First-principles data

Within DFT-r2SCAN, Ta3Ga in Cmcm is found to have a 589 nm reflectivity of 56.37 %, an optical constant n at 589 nm of 3.611 and an optical constant n at 193 nm of 1.828.

Hg3ZnSe2Te2 in #156 was studied in WC, where its 589 nm reflectivity equals 33.59 %, its optical constant n at 589 nm equals 3.520, its extinction coefficient k at 589 nm equals 0.878, its optical constant n at 193 nm equals 1.609 and its extinction coefficient k at 193 nm equals 2.100.